At the r2SCAN+rVV10 level, Sr2GaBi5 (space group I4mm) shows a first-neighbor distance r(Ga–Bi) of 3.13 angstrom and a first-neighbor distance r(Sr–Bi) of 3.45 angstrom.